Calculated properties

one N atom replacing one O atom in a-InGaZnO4 (oxygen position formerly bound to gallium (1.82 Å), zinc (2.01 Å) and indium (2.11 Å)) was studied in hybrid DFT (HSE06) (remark: a learned potential made the glass; not checked against measurements, and a related check on crystals missed; one site in one model), where its ΔE_rxn of O vacancy filling (½N2 reference, charge 0 → -1, EF = EC, negative when favored) equals -0.03 eV and its ΔE_rxn of O vacancy filling (½N2 reference, charge +2 → -1, EF = EC, negative when favored) equals -0.49 eV. Within HSE06 (relaxed in HSE06), a substitutional nitrogen impurity (N_O) in amorphous In-Ga-Zn-O of composition In:Ga:Zn = 1:3:2 (3-fold O site, pre-defect distances 1.82/1.88 Å to Ga and 1.94 Å to Zn) (remark: a learned potential made the glass; not checked against measurements, and a related check on crystals missed; one site in one model) is found to have a ΔE_rxn of O vacancy filling (½N2 reference, charge 0 → -1, EF = EC, negative when favored) of 0.01 eV and a ΔE_rxn of O vacancy filling (½N2 reference, charge +2 → -1, EF = EC, negative when favored) of -1.40 eV.